Simulation summary

According to GGA-PBEsol, NbAl<sub>2</sub> (space group P6<sub>4</sub>22, #181) (on the lattice of WAl2) has a DOS near E<sub>F</sub> (about ±0.2 eV) of 0.814 states/eV per atom.
At the r²SCAN level, Ta<sub>6</sub>VRu (space group I4/mmm, #139) shows a DOS near E<sub>F</sub> (about ±0.2 eV) of 0.923 states/eV per atom.
At the BLYP level, WC (space group Fm-3m) shows a DOS near E<sub>F</sub> (about ±0.2 eV) of 0.584 states/eV per atom.
According to LDA, Au<sub>2</sub>MgZn (space group P4/mmm, #123) (on the lattice of Au2AgZn) has a DOS near E<sub>F</sub> (about ±0.2 eV) of 0.259 states/eV per atom and a Fermi velocity averaged over the Fermi surface of 10.45 10⁵ m/s.